* amorphous SiO$_2$ with fluorine, reconstructed, one impact of a neutral 5 eV O atom, incident along the normal, on a line that passes 0.56 Å from F 1.4 Å below the top and 0.92 Å from Si 2.3 Å below the top, slab at 0 K: PBEsol on r²SCAN geometries (remark: not checked against measurements; one trajectory, not a mean; a learned potential made the glass) ΔE$_{final}$ of the relaxed O-holding slab and everything that left it, at rest, relative to the untouched slab plus free O -0.96 eV
* amorphous Ga-Zn oxide (Ga:Zn = 1:5), O atom (bonded to 4 Zn; 3.49 Å from the defect) at interstitial H (charge +1; as a hydroxyl; nearest metals Ga at 2.5 Å, Zn at 2.6 Å, Zn at 2.9 Å, Zn at 2.9 Å and Zn at 3.0 Å): HSE06 on r²SCAN geometries (remark: such values missed their lab check; a learned potential made the glass) ¹⁷O quadrupole coupling constant (C_Q) 2.14 MHz
* amorphous gallium zinc oxide with an atomic Ga:Zn ratio of 1:1, Zn atom (bonded to 4 O; 3.48 Å from the defect) at interstitial H (charge -1; as a hydroxyl; nearest metals Ga at 2.5 Å, Zn at 2.6 Å, Zn at 2.8 Å, Zn at 2.8 Å and Ga at 3.1 Å): DFT (r2SCAN) (remark: such values missed their lab check; a learned potential made the glass; metals trap two of the electrons; includes a lasting rearrangement of the glass) ⁶⁷Zn NMR quadrupolar coupling parameter C_Q 28.0 MHz, quadrupole asymmetry parameter η 0.86
* ordered Hf$_{0.5}$Zr$_{0.5}$O$_2$ (Pc, No. 7), tantalum substitutional on hafnium adjacent to an oxygen vacancy, polar orthorhombic phase, Hf and Zr in alternate (001) planes, charge 0, spin 1/2, on the O site with 2 Hf and 2 Zr at a mean 2.19 Å, about C1 symmetry, nucleus: Zr with 6 O at 2.07 to 2.36 Å, 3.27 Å from the atom with the most spin: hybrid DFT (HSE06) local spin population from Voronoi analysis 0.057 electrons, spin-up minus spin-down s occupation in the atom's PAW sphere 0.003 electrons, N$_d$↑ − N$_d$↓ in the atom's PAW sphere 0.037 electrons
* the gas-phase dissociative ionization e⁻ + SbCl3(NHMe2) → SbCl2(NHMe2)⁺ + Cl + 2 e⁻: CCSD(T)//ωB97X-D3(BJ) (remark: not checked against measurements) 0 K thermochemical limit for the reaction 9.54 eV
* monoclinic ZrO$_2$, palladium substitutional on zirconium, net spin 1 μB at charge -1 and 0 μB at charge -2, in a metastable form at charge -2: HISS + one-dimensional multiphonon theory with HSE06 coupling (remark: a lower electronic state was found; such values missed their lab check badly, and real capture can be far faster) electron capture cross section by direct multiphonon emission at 300 K for the defect in charge state -1 1.2e-21 cm²
* alpha-Ge, substitutional platinum impurity, at the measured lattice, charge -1, spin 1/2, about Cs symmetry, nucleus: Ge with 4 Ge at 2.44 to 2.45 Å, 4.02 Å from the atom with the most spin, mean of 2 alike: hybrid DFT (HSE06) (remark: sensitive to the k-mesh) local spin population from Voronoi analysis 0.046 electrons, spin-up minus spin-down s occupation in the atom's PAW sphere 0.005 electrons, p-orbital spin population in the atom's PAW sphere 0.019 electrons, N$_d$↑ − N$_d$↓ in the atom's PAW sphere 0.003 electrons
* a-In–Ga–Zn–O with cation ratio In:Ga:Zn = 3:1:2, O atom (bonded to 1 In and 2 Ga; 3.21 Å from the defect) at an O vacancy (charge 0; the missing O was bonded to 1 In and 2 Zn; nearest metals Zn at 1.7 Å, Zn at 1.8 Å, In at 1.8 Å, In at 3.2 Å and Ga at 3.5 Å): DFT (r2SCAN) (remark: such values missed their lab check; a learned potential made the glass) ¹⁷O quadrupole coupling constant (C_Q) 5.21 MHz, quadrupole asymmetry parameter η 0.30